Simulation summary

According to r2SCAN+U, Li6NiBr8 in Fm-3m has a nickel 3d occupation number per atom of 8.3, a normalized first moment of the occupied Ni 3d projected density of states about the VBM of -3.23 eV, a bromine 4p occupation number per atom of 5.7 and a normalized first moment of the occupied Br 4p projected density of states about the VBM of -1.59 eV.

According to DFT-r2SCAN, Mg3ZrPd12 in P4/mmm has a zirconium 4d occupation number per atom of 2.8, a zirconium 4d band centre (filled states only, Fermi level at zero) of -3.09 eV, a palladium 4d occupation number per atom of 9.4 and a palladium 4d band centre (filled states only, Fermi level at zero) of -2.66 eV.

At the DFT-r2SCAN level, Co2Ni2Ga in R-3m shows a cobalt 3d occupation number per atom of 7.7, a cobalt 3d band centre (filled states only, Fermi level at zero) of -3.04 eV, a nickel 3d occupation number per atom of 8.9, a nickel 3d band centre (filled states only, Fermi level at zero) of -1.98 eV, a gallium 4s occupation number per atom of 1.3 and a gallium 4s band centre (filled states only, Fermi level at zero) of -7.87 eV.

According to DFT-r2SCAN, YHfCu2Sn2 in P-3m1 has an yttrium 4d occupation number per atom of 2.2, an yttrium 4d band centre (filled states only, Fermi level at zero) of -2.23 eV, a hafnium 5d occupation number per atom of 3.2, a hafnium 5d band centre (filled states only, Fermi level at zero) of -2.58 eV, a copper 3d occupation number per atom of 9.7 and a copper 3d band centre (filled states only, Fermi level at zero) of -3.58 eV.

According to r2SCAN+rVV10, Ba2OIF in Cmme has a barium 5p occupation number per atom of 5.9, a normalized first moment of the occupied Ba 5p projected density of states about the VBM of -10.70 eV, an oxygen 2p occupation number per atom of 5.5, a normalized first moment of the occupied O 2p projected density of states about the VBM of -0.36 eV, an iodine 5p occupation number per atom of 5.7 and a normalized first moment of the occupied I 5p projected density of states about the VBM of -1.75 eV.

At the DFT-r2SCAN level, ScMn2Si2 in Pbcm shows a scandium 3d occupation number per atom of 2.0, a scandium 3d band centre (filled states only, Fermi level at zero) of -2.28 eV, a manganese 3d occupation number per atom of 5.9, a manganese 3d band centre (filled states only, Fermi level at zero) of -2.42 eV, a silicon 3p occupation number per atom of 3.1 and a silicon 3p band centre (filled states only, Fermi level at zero) of -3.63 eV.

At the r2SCAN+rVV10 level, Tl3Sc2CrSe6 in C2/m shows a thallium 6s occupation number per atom of 1.8, a normalized first moment of the occupied Tl 6s projected density of states about the VBM of -5.52 eV, a thallium 6p occupation number per atom of 1.0, a scandium 3d occupation number per atom of 1.6, a chromium 3d occupation number per atom of 4.7 and a normalized first moment of the occupied Cr 3d projected density of states about the VBM of -2.85 eV.

At the DFT-r2SCAN level, SrPd3Al2 in Cmcm shows a palladium 4d occupation number per atom of 9.5, a palladium 4d band centre (filled states only, Fermi level at zero) of -3.32 eV, an aluminum 3p occupation number per atom of 2.2 and an aluminum 3p band centre (filled states only, Fermi level at zero) of -3.34 eV.